Q: What does LDA give for ordered HfSe0.25S0.25Te1.5 (P3m1) (remark: doubtful: it includes the strain energy of another functional's geometry)?
A: The energy of mixing ΔE_mix (reference states: Hf2SeTe3 and Hf2STe3, both in space group P-3m1) is -0.296 meV/atom.